Simulation summary

N12 predicts that substitutional Re on the Sc site (ReSc) in perovskite yttrium scandate (1 out of 8) (remark: doubtful: it includes the strain energy of another functional's geometry) has a substitutional energy of 7.69 eV.